Crystal  Symmetry  System  Theory  Remark  Highest zone-center phonon frequency [cm⁻¹]
monoclinic AuCs₂H₆Sc  No. 8  -  GGA-PBEsol  without LO-TO splitting  1894
rhombohedral Cl₂SSr₂  No. 166  -  PET-OMAD-S+D3(BJ) (machine-learned potential)  without LO-TO splitting  240
In2MnZnF6  Fm-3m  +2% biaxial strain in the (110) plane  r²SCAN  without LO-TO splitting  460
tetragonal Al₂MoPt  No. 123  -3% isotropic strain within the (001) plane  r²SCAN  without LO-TO splitting  364
Ca2CuO4  I4/mmm  on the lattice of Sr2CuO4  HSE  without LO-TO splitting  543
cubic AlO₆Pb₂Ta  No. 225  -3% isotropic strain within the (001) plane  GGA-PBEsol  without LO-TO splitting  891
C49-titanium disilicide  -  +2% biaxial strain parallel to (100), zero out-of-plane strain  r²SCAN  without LO-TO splitting  450
rhombohedral AsBa₂Cl  No. 166  cell parameters taken from Ba₂PCl  GGA-PBEsol  without LO-TO splitting  157